Task: estimate the r2SCAN result for a thin (010)-oriented layer of TiRu₃Al₂ (about 13 Å thick ({110} on the underlying cubic axes)).
Answer: vacuum work function 4.75 eV

Task: estimate the BEEF-vdW result for P substituting for C (site 4 of 4) in Ta5V2C7 (space group R-3m) (4.76% P).
Answer: N(E) within ~0.4 eV of E_F 0.393 states/eV per atom

Q: What does PBEsol give for SrCoGa₅ (space group P4/mmm)?
A: The N(E) within ~0.4 eV of E_F is 0.418 states/eV per atom.

Task: estimate the r2SCAN+D3(BJ)-ATM result for a sheet of Hf4ZrSe8Te2 (space group Cm) (1 layer).
Answer: electron affinity (EA) 4.97 eV

Task: estimate the r2SCAN result for HfZr₆N₇ (space group C2/m).
Answer: cell parameter a 10.74 angstrom, unit cell dimension b 3.237 angstrom and lattice parameter c 9.707 angstrom

Q: What does PBEsol give for CoPt₃Cu₂(110) (space group Pmm2) (4.3 Å film)?
A: The magnetic moment is 0.46 μB per atom.

Task: estimate the optPBE-vdW result for a neutral Ge vacancy in V6WGe (space group Pm-3) (32-atom cell).
Answer: N(E) within ~0.4 eV of E_F 1.143 states/eV per atom

Task: estimate the HSE06 result for Sc₂NiAg(110) (space group P4/mmm) (6.7 Å film).
Answer: vacuum work function 3.33 eV

Task: estimate the optPBE-vdW result for LaRhGe (space group C2/m).
Answer: N(E) within ~0.2 eV of E_F 0.493 states/eV per atom

Q: What does PBEsol give for niobium at the tantalum position (Nb_{Ta}) (site 1 of 4) in Ti₃Ta₄SiC₄ (space group P3m1) (1 in 16)?
A: The N(E) within ~0.4 eV of E_F is 0.481 states/eV per atom.

Task: estimate the r2SCAN result for the (100) surface of TiFe2Co5 (space group I4/mmm) (9.6 Å film) (remark: doubtful).
Answer: mean nearest-neighbour (NN) spacing 2.422 angstrom, slab thickness between the outermost nuclei 8.343 angstrom and minimum distance between any two atoms 2.319 angstrom

Q: What does HSE12s give for TaSe3 (space group P21/m)?
A: The N(E) within ~0.4 eV of E_F is 0.130 states/eV per atom.

Task: estimate the HSE06 result for Ir₅RhAl₆(010) (space group Cmmm) (12.7 Å film).
Answer: vacuum work function 5.18 eV

Task: estimate the DD-RSH-CAM result for RbLuO₂ (space group P6₃/mmc).
Answer: calculated largest eigenvalue gap in the neighborhood of the Fermi level 6.897 eV and calculated occupied-unoccupied gap 6.897 eV

Task: estimate the BLYP result for Sr₅Mg(101̄0) (space group P6̄2m) (12.1 Å film).
Answer: vacuum work function 0.74 eV

Task: estimate the r2SCAN+rVV10 result for palladium at the tin position (Pd_{Sn}) in chalcopyrite ZnSnAs₂ (space group I4̄2d) (1 in 8) (remark: doubtful).
Answer: ΔE_sub 1.42 eV